DFT results

| Compound | Case | Method | Remark | A_iso(⁶⁹Ga) [MHz] | Ga-69 dipolar hyperfine constant A_dip (A∥ = A_iso + 2A_dip) [MHz] |
|---|---|---|---|---|---|
| wurtzite GaN | substitutional beryllium on the gallium site next to substitutional calcium on the gallium site, charge -1, spin 1/2, about C1 symmetry, nucleus: Ga with 4 N at 1.94 to 1.96 Å, 3.25 Å from the atom with the most spin | HSE06 hybrid DFT | the isotropic part lacks core polarization | -12.2 | 0.68 |